Calculated properties

Crystal; Symmetry; Theory; Result
monoclinic strontium tungstate; No. 13; HSE06; computed smallest direct gap 5.009 eV
monoclinic TiRhCu intermetallic; No. 15; MACE-MPA-0 (machine-learned potential); "shear modulus (Hill average) 43.31 GPa; Young's modulus (Hill average) 119.8 GPa; Poisson's ratio (Hill average) 0.384; longitudinal speed of sound in a polycrystal 5.226 km/s; transverse speed of sound in a polycrystal 2.271 km/s; elastic Debye temperature 315.9 K"